First-principles data

ionizing electron–As(SiH3)3 collision yielding a rearranged As(SiH3)2 cation, neutral SiH3 and 2 free electrons in the gas phase by CCSD(T)//ωB97X-D3(BJ) (remark: not checked against measurements) -> reaction threshold energy from thermochemistry at 0 K 10.82 eV
the gas-phase dissociative electron attachment e⁻ + HfI(NMe2)2 → HfI(NMe2)⁻ + NMe2 by ωB97M-V//ωB97X-D3(BJ) (remark: not checked against measurements) -> reaction threshold energy from thermochemistry at 0 K 3.13 eV